First-principles data

Task: estimate the OFR2 result for PtGaS (P2_1).
Answer: theoretical Eg^dir 0.335 eV

Q: What does HSE give for the Cs2RbScF6 (110) surface (Fm-3m) (film 13.2 angstroms in thickness)?
A: The theoretical Eg^dir is 7.217 eV.

Q: What does HSE give for the KTlS (100) surface (P2_1/m) (film 5.6 angstroms in thickness)?
A: The theoretical Eg^dir is 2.326 eV.

Q: What does mBEEF give for the InSbTe4 (010) surface (C2/m) (film 6.5 angstroms in thickness)?
A: The theoretical Eg^dir is 0.242 eV.